elemental silicon, Zn_Si-Hᵢ pair, charge 0, spin 1/2, about C1 symmetry, nucleus: Si with 4 Si at 2.36 to 2.37 Å, 3.76 Å from the atom with the most spin / DD-PBE0 on HSE06 geometries (remark: probably depends on the cell's size; the isotropic part lacks core polarization) / ²⁹Si isotropic hf coupling (A_xx + A_yy + A_zz)/3 -7.68 MHz / ²⁹Si anisotropic hyperfine parameter b (with A∥ = a + 2b) -4.03 MHz